* amorphous HfO2 with 6.7 OH per nm², carrying the product of O-H* + Ru(C6H6)(chd) → O-Ru(C6H6)(chd·H)*, reaction Ru(C6H6)(chd·H)* + H2 → RuH(C6H6)* + chd·H2, 1.19 nm² cell: HSE06-D3(BJ)//r²SCAN+rVV10 (remark: not checked against measurements; one patch of a glass that a learned potential made; other bonds change too) reaction energy to the adsorbed products, relative to the separated reactants 0.00 eV, overall energy change of reaction from isolated reactants to isolated products 0.54 eV, desorption energy of the gaseous by-product 0.54 eV
* bare tetragonal W2N(001), of the β-Mo2N type, HfCl4 adsorbed, 1.46 nm² cell: transition-state theory on r²SCAN+rVV10 (remark: not checked against measurements; the slab has a lower form) Arrhenius parameter E_a of molecular desorption at 250 °C 4.65 eV, base-10 logarithm of the Arrhenius A factor for non-dissociative desorption in s⁻¹ at 250 °C 18.7, base-10 logarithm of the rate constant for desorption of the intact molecule in s⁻¹ at 150 °C -36.7, base-10 logarithm of the rate constant for desorption of the intact molecule in s⁻¹ at 250 °C -26.1, base-10 logarithm of the rate constant for desorption of the intact molecule in s⁻¹ at 350 °C -18.9, base-10 logarithm of the rate constant for desorption of the intact molecule in s⁻¹ at 450 °C -13.7
* OH-terminated amorphous SiO₂ (4.1 OH nm⁻²), reaction O-H* + HfCl4 → O-HfCl3* + HCl at a full inhibitor layer of phenol (bound by phenol + OH* → C6H5O* + H2O; 4.1 per nm²), less one molecule per cell,, 1.45 nm² surface unit cell: HSE06-D3(BJ)//r²SCAN+rVV10 (remark: not checked against measurements; one patch of a glass that a learned potential made; the slab has a lower form) E_TS − E(separated reactants) 0.77 eV, ΔE‡ (from the adsorbed state) 1.49 eV, transition-state destabilization by the inhibitor (positive if raised), inhibited minus uninhibited surface at their respective best sites 1.50 eV, reaction energy to the adsorbed products, relative to the separated reactants 0.16 eV, overall energy change of reaction from isolated reactants to isolated products 0.14 eV
* bare Ru(10-10), reaction MoOCl4 → MoCl4* + O*, 0.92 nm² cell: RPBE//r²SCAN+rVV10 (remark: r2SCAN+rVV10 missed its lab check on barriers; a higher saddle may lie on the way; its electronic state is in doubt; r2SCAN+rVV10's magnetism here may be an artefact) E_TS − E(separated reactants) -2.99 eV
* bare TiN(100), reaction Ru(EtCp)(NC4H4) → C11H12NRu* + H* (by C-H scission, on the surface's metal atoms; Ru(EtCp)(NC4H4) = (ethylcyclopentadienyl)(pyrrolyl)ruthenium) at a full inhibitor layer of aniline (bound by aniline → C6H6N* + ½ H2; 4.5 per nm²), 1.78 nm² cell, gas at 10 Pa: transition-state theory on r²SCAN+rVV10 (remark: not checked against measurements; from a constrained structure, not a true saddle; its electronic state is in doubt; the final products' energy is unknown; the inhibitors move aside, over an unknown barrier; with estimated vibrations) log₁₀ of the net reaction rate per surface site (s⁻¹) at 150 °C, side reactions ignored -49.3, log₁₀ of the net reaction rate per surface site (s⁻¹) at 250 °C, side reactions ignored -40.1, log₁₀ of the net reaction rate per surface site (s⁻¹) at 350 °C, side reactions ignored -33.8
* bare (110) face of molybdenum, reaction Mo(CO)6 → Mo(CO)6* (between the inhibitors) at a full inhibitor layer of C6H6 (bound by C6H6 → C6H5* + ½ H2; 2.6 per nm²), 1.54 nm² supercell, gas pressure 10 Pa: transition-state theory on rev-vdW-DF2//r²SCAN+rVV10 (remark: not checked against measurements; from a constrained structure, not a true saddle; the inhibitors move aside, over an unknown barrier; the top is only an upper limit; the top may be a constrained point on the way into the layer; with estimated vibrations) log10(k/s⁻¹) from the adsorbed state at 250 °C 2.5, log10 k_r (reverse reaction, k_r in s⁻¹) at 250 °C -13.7, log10 of the reactive sticking probability at 250 °C -10.7
* bare W(110), reaction C4H11O3Si* + H2 → Si(nBu)(OH)3 + H* at a full inhibitor layer of butyltrihydroxysilane (bound by Si(nBu)(OH)3 → SiC4H11O3* + ½ H2; 5.4 per nm²), 1.48 nm² cell: r²SCAN+rVV10 d_TS(H–O) of the bond formed in the reaction 1.21 Å, H-H distance at the transition state, for a bond that the reaction breaks 1.87 Å, Si–W separation at the saddle point for the bond that breaks 3.25 Å, O-W interatomic distance at the TS geometry (min. of 3 bonds broken in the reaction) 2.23 Å, longest of the 3 scissile O–W bond lengths in the TS geometry 2.79 Å, lower bound on ν_imag of the transition state 1036 cm-1
* a-Si₃N₄ slab terminated by NH₂ (4.3 nm⁻²) and NH (4.3 nm⁻²), reaction N-H* + Hf(NMe2)4 → N-Hf(NMe2)3* + HNMe2 (Hf(NMe2)4 = tetrakis(dimethylamido)hafnium) at a full inhibitor layer of pinacolborane (bound by HBpin + H* → BC6H12O2* + H2; 1.7 per nm²), less one molecule per cell,, 1.16 nm² supercell, gas pressure 10 Pa: transition-state theory on ωB97M-V//r²SCAN+rVV10 (remark: not checked against measurements; crowded by its periodic images; its edge-sharing tetrahedra may be unusually reactive; one patch of a glass that a learned potential made; the slab has a lower form; with estimated vibrations) log₁₀ of the net reaction rate per surface site (s⁻¹) at 150 °C, side reactions ignored 4.1, log₁₀ of the net reaction rate per surface site (s⁻¹) at 250 °C, side reactions ignored 3.5, log₁₀ of the net reaction rate per surface site (s⁻¹) at 350 °C, side reactions ignored 1.8
* amorphous-like RuO₂ layer on Ru(0001) with 3.8 surface OH per nm² (modelling Ru's native oxide), MoCl5 adsorbed on a full inhibitor layer of acetylacetone (enol) (bound by Hacac + OH* → C5H7O2* + H2O; 2.5 per nm²), less one molecule per cell,, 1.57 nm² surface unit cell: rev-vdW-DF2//r²SCAN+rVV10 (remark: not checked against measurements; includes a rearrangement of the surface; its electronic state is in doubt; one patch of a glass that a learned potential made) molecular adsorption energy (negative if bound) -2.10 eV
* bare (111) face of copper, reaction C3H4F3S* → C3H4F3* + S* at a full inhibitor layer of CF3C2H4SH (bound by CF3C2H4SH → C3H4SF3* + ½ H2; 6.1 per nm²), 1.48 nm² surface unit cell: transition-state theory on rev-vdW-DF2//r²SCAN+rVV10 (remark: r2SCAN+rVV10 missed its lab check on layers' densities and losses; a structure isn't fully relaxed; the products may lie far above their lowest places; with estimated vibrations) log10 k_r (reverse reaction, k_r in s⁻¹) at 250 °C 11.2
* pristine cubic TaN(100), distorted, bis(ethylcyclopentadienyl)ruthenium adsorbed, 1.54 nm² surface unit cell: RPBE//r²SCAN+rVV10 (remark: not checked against measurements; a structure isn't fully relaxed; its electronic state is in doubt; the ideal slab's distortion is peculiar to this cell) molecular adsorption energy (negative if bound) 0.56 eV
* bare (111) face of platinum, H2O adsorbed on a full inhibitor layer of pyridine (bound by pyridine → C5H4N* + ½ H2; 4.2 per nm²), 1.67 nm² supercell, gas pressure 10 Pa: transition-state theory on r²SCAN+rVV10 (remark: this method missed its lab check on layers' densities and losses) log₁₀ of the equilibrium fractional surface coverage of the undissociated molecule at 250 °C, reactions excluded -7.8
* dimerized Si(100)-(2×1) surface saturated with one Cl atom per dimer atom, (1-ethyl-1,4-cyclohexadiene)(ethylbenzene)ruthenium adsorbed, 1.18 nm² surface unit cell: transition-state theory on HSE06-D3(BJ)//r²SCAN+rVV10 (remark: not checked against measurements; an electron probably moves on adsorption; crowded by its periodic images; its electronic state is in doubt) Arrhenius parameter E_a of molecular desorption at 250 °C 0.63 eV, base-10 logarithm of the rate constant for desorption of the intact molecule in s⁻¹ at 150 °C 10.6, base-10 logarithm of the rate constant for desorption of the intact molecule in s⁻¹ at 250 °C 12.0, base-10 logarithm of the rate constant for desorption of the intact molecule in s⁻¹ at 350 °C 13.0
* GaN(0001) with 75% of the surface Ga atoms bearing OH and 25% bearing H₂O, reaction O-H* + MoF6 → O-MoF5* + HF, 1.05 nm² surface unit cell: rev-vdW-DF2//r²SCAN+rVV10 (remark: not checked against measurements; the polar slab has an unscreened field; the slab has a lower form) reaction energy to the adsorbed products, relative to the separated reactants -1.06 eV, overall energy change of reaction from isolated reactants to isolated products -0.22 eV, annealed-surface reaction energy, separated reactants to separated products -0.68 eV, desorption energy of the gaseous by-product 0.84 eV
* bare noncrystalline Al₂O₃, reaction [C6H6N]* + Ru(tmm)(CO)3 → [C6H6N]Ru(tmm)(CO)2* + CO (Ru(tmm)(CO)3 = tricarbonyl(trimethylenemethane)ruthenium) at a full inhibitor layer of aniline (bound by aniline → C6H6N* + H*; 2.7 per nm²), 1.11 nm² supercell, gas pressure 10 Pa: transition-state theory on rev-vdW-DF2//r²SCAN+rVV10 (remark: not checked against measurements; an unconfirmed saddle; one patch of a glass that a learned potential made; with estimated vibrations) Arrhenius activation energy for reaction from the adsorbed state (250 °C) 2.17 eV, log10(k/s⁻¹) from the adsorbed state at 250 °C -6.7, log10 k_r (reverse reaction, k_r in s⁻¹) at 250 °C 7.9, log10 of the reactive sticking probability at 250 °C -17.0
* Mo native oxide, modeled as a-MoO₃ with 4.1 OH/nm², reaction C4H9S* + H2O → BuSH + OH* at a full inhibitor layer of butanethiol (bound by BuSH + OH* → C4H9S* + H2O; 4.1 per nm²), 1.46 nm² surface unit cell: rev-vdW-DF2//r²SCAN+rVV10 (remark: r2SCAN+rVV10 missed its lab check on layers' densities and losses; one patch of a glass that a learned potential made) overall energy change of reaction from isolated reactants to isolated products 0.27 eV
* AlN(0001), with NH2 on three in four of the top Al atoms and NH3 on the rest, carrying the product of N-H* + Ru(cymene)(chd) → N-Ru(cymene)(chd·H)*, reaction Ru(cymene)(chd·H)* + H2 → RuH(cymene)* + chd·H2, 1.00 nm² surface unit cell: optB88-vdW//r²SCAN+rVV10 (remark: not checked against measurements; the polar slab has an unscreened field; the precursor's own reaction is doubtful) reaction energy to the adsorbed products, relative to the separated reactants -0.89 eV, overall energy change of reaction from isolated reactants to isolated products 0.10 eV, annealed-surface reaction energy, separated reactants to separated products -0.19 eV, desorption energy of the gaseous by-product 0.99 eV
* wurtzite CoO(0001) with 5.7 bridging OH per nm² (a model of cobalt's native oxide), reaction Ru(tmm)(CO)3 → Ru(tmm)(CO)2* + CO (Ru(tmm)(CO)3 = tricarbonyl(trimethylenemethane)ruthenium) at a full inhibitor layer of aniline (bound by aniline + OH* → C6H6N* + H2O; 3.6 per nm²), 1.40 nm² cell: rev-vdW-DF2//r²SCAN+rVV10 (remark: not checked against measurements; from a constrained structure, not a true saddle; this method nearly closes the oxide's gap) E_TS − E(separated reactants) 1.91 eV, ΔE‡ (from the adsorbed state) 2.47 eV, transition-state destabilization by the inhibitor (positive if raised), inhibited minus uninhibited surface at their respective best sites 1.00 eV
* H-passivated 4H-SiC(0001) with one H atom per top-layer Si, (cyclopentadienyl)tris(dimethylamido)hafnium adsorbed, 0.98 nm² surface unit cell: transition-state theory on optB88-vdW//r²SCAN+rVV10 (remark: not checked against measurements; on the hexagonally stacked one of this polytype's two terraces) base-10 logarithm of the rate constant for desorption of the intact molecule in s⁻¹ at 150 °C 10.0, base-10 logarithm of the rate constant for desorption of the intact molecule in s⁻¹ at 250 °C 11.6, base-10 logarithm of the rate constant for desorption of the intact molecule in s⁻¹ at 350 °C 12.7
* clean TiC(100), RuO4 adsorbed, 1.21 nm² surface unit cell: rev-vdW-DF2//r²SCAN+rVV10 (remark: not checked against measurements; a structure isn't fully relaxed) molecular adsorption energy (negative if bound) -3.92 eV
* bare Ru(0001) vs. amorphous Al₂O₃ at an F density of 7.2 nm⁻², initial uptake of (1-ethyl-1,4-cyclohexadiene)(ethylbenzene)ruthenium with no inhibitor, gas-phase precursor at a pressure of 10 Pa: transition-state theory on rev-vdW-DF2//r²SCAN+rVV10 (no better than guessing on published processes) (remark: this method missed its lab check on sticking probabilities; first steps on ideal surfaces, not a film's selectivity; one patch of a glass that a learned potential made; the slab has a lower form; this approach missed its lab check on selectivity; uptake on Ru(0001) may be too high; uptake on fluorinated Al2O3 is rough) log10 relative uptake rate of Ru(0001) with respect to the fluorinated surface of Al₂O₃ at 150 °C 16.1, log10 relative uptake rate of Ru(0001) with respect to the fluorinated surface of Al₂O₃ at 250 °C 13.7, log10 relative uptake rate of Ru(0001) with respect to the fluorinated surface of Al₂O₃ at 350 °C 12.0
* bare Mo(110) versus amorphous InGaZnO4 with 6.9 OH per nm², initial uptake of bis(ethylbenzene)molybdenum with no inhibitor, precursor at 10 Pa: transition-state theory on optB88-vdW//r²SCAN+rVV10 (no better than guessing on published processes) (remark: r2SCAN+rVV10 missed its lab check on sticking probabilities; first steps on ideal surfaces, not a film's selectivity; one patch of a glass that a learned potential made; the limits are for a further step that takes 1 s or no time; the slab has a lower form; this approach missed its lab check on selectivity; uptake on InGaZnO4 may be too low; uptake on Mo(110) may be too high) lower limit of the common logarithm of the Mo(110)-to-InGaZnO₄ uptake-rate ratio at 150 °C 0.0, lower limit of the common logarithm of the Mo(110)-to-InGaZnO₄ uptake-rate ratio at 250 °C 0.0, upper estimate of log10 of the uptake rate on Mo(110) relative to InGaZnO₄ at 150 °C 4.4, upper estimate of log10 of the uptake rate on Mo(110) relative to InGaZnO₄ at 250 °C 4.5
* Ge(100)-(2×1), with one H on each dimer atom, reaction HfCl4 → HfCl3* + Cl*, 1.28 nm² cell, gas at 10 Pa: transition-state theory on r²SCAN+rVV10 (remark: this method missed its lab check on sticking probabilities; the product can fall back, so it assumes a further step that takes 1 s; with estimated vibrations) log₁₀ of the net reaction rate per surface site (s⁻¹) at 150 °C, side reactions ignored -22.0, log₁₀ of the net reaction rate per surface site (s⁻¹) at 250 °C, side reactions ignored -20.4, log₁₀ of the net reaction rate per surface site (s⁻¹) at 350 °C, side reactions ignored -19.2, log₁₀ of the net reaction rate per surface site (s⁻¹) at 450 °C, side reactions ignored -18.4